Simulation summary

At the r2SCAN meta-GGA level, an In atom (bonded to 6 O; to 5 O without the defect; 3.92 Å from the defect) at an O vacancy (charge +2; the missing O was bonded to 1 In and 3 Zn; nearest metals Zn at 2.0 Å, In at 2.2 Å, Zn at 2.4 Å, Zn at 2.7 Å and Zn at 3.3 Å) in amorphous InGaZnO4 (remark: such values missed their lab check, which had only other elements; a learned potential made the glass; includes a lasting rearrangement of the glass) shows a ¹¹⁵In NQCC (C_Q) of 219 MHz and an EFG asymmetry parameter η of 0.24.
According to HSE06 on r²SCAN geometries, an In atom (bonded to 5 O and 1 H; to 6 O without the defect; 1.93 Å from the defect) at interstitial H (charge -1; as H on metal; nearest metals Zn at 1.9 Å, In at 1.9 Å, In at 2.1 Å, In at 3.2 Å and In at 3.3 Å) in amorphous indium gallium zinc oxide with an atomic ratio of In:Ga:Zn = 2:2:1 (remark: such values missed their lab check, which had only other elements; a learned potential made the glass; usually not the lowest form at this charge) has a ¹¹⁵In NQCC (C_Q) of -151 MHz.
According to LAK on r²SCAN geometries, an In atom (bonded to 5 O; 3.46 Å from the defect) at interstitial H (charge -1; as H on metal; nearest metals In at 1.8 Å, Zn at 2.2 Å, Zn at 2.5 Å, Zn at 3.2 Å and In at 3.3 Å) in amorphous In-Ga-Zn oxide (In:Ga:Zn = 5:1:6) (remark: such values missed their lab check, which had only other elements; a learned potential made the glass; usually not the lowest form at this charge) has a ¹¹⁵In NQCC (C_Q) of 173 MHz.
At the LAK on r²SCAN geometries level, an In atom (bonded to 6 O; 3.80 Å from the defect) at an O vacancy holding one H (charge +1; as H on metal; the missing O was bonded to 1 In and 2 Ga; nearest metals Ga at 1.8 Å, In at 2.0 Å, Ga at 2.7 Å, Zn at 3.2 Å and In at 3.3 Å) in amorphous indium gallium zinc oxide with an atomic ratio of In:Ga:Zn = 2:1:1 (remark: such values missed their lab check, which had only other elements; a learned potential made the glass) shows a ¹¹⁵In NQCC (C_Q) of -104 MHz.
According to r2SCAN meta-GGA, an In atom (bonded to 6 O; 3.63 Å from the defect) at interstitial H (charge -1; as H on metal; nearest metals Zn at 1.6 Å, Ga at 1.8 Å, In at 3.0 Å, Zn at 3.5 Å and In at 3.5 Å) in amorphous indium gallium zinc oxide with an atomic ratio of In:Ga:Zn = 2:1:2 (remark: such values missed their lab check, which had only other elements; a learned potential made the glass; usually not the lowest form at this charge; includes a lasting rearrangement of the glass; the sign means little, as η is near 1) has a ¹¹⁵In NQCC (C_Q) of 153 MHz and an EFG asymmetry parameter η of 0.94.
At the r2SCAN meta-GGA level, an In atom (bonded to 6 O; 3.84 Å from the defect) at an O vacancy (charge 0; the missing O was bonded to 3 In; nearest metals In at 1.9 Å, In at 2.4 Å, In at 3.1 Å, In at 3.7 Å and In at 3.8 Å) in amorphous In2O3 (remark: such values missed their lab check, which had only other elements; a learned potential made the glass; the structure isn't a minimum in HSE06; it may ionize in a larger cell; includes a lasting rearrangement of the glass) shows a ¹¹⁵In NQCC (C_Q) of 61 MHz and an EFG asymmetry parameter η of 0.63.
According to HSE06 on r²SCAN geometries, an In atom (bonded to 5 O at 2.00 to 2.24 Å) in amorphous indium gallium zinc oxide with an atomic ratio of In:Ga:Zn = 10:1:1 (non-defective cell, melt-quench realization 1) (remark: such values missed their lab check, which had only other elements; a learned potential made the glass) has a ¹¹⁵In NQCC (C_Q) of 215 MHz.
According to r2SCAN meta-GGA, an In atom (bonded to 5 O at 2.06 to 2.19 Å) in amorphous indium gallium zinc oxide with an atomic ratio of In:Ga:Zn = 3:1:1 (non-defective cell, melt-quench realization 1) (remark: such values missed their lab check, which had only other elements; a learned potential made the glass; the sign means little, as η is near 1) has a ¹¹⁵In NQCC (C_Q) of -103 MHz and an EFG asymmetry parameter η of 0.98.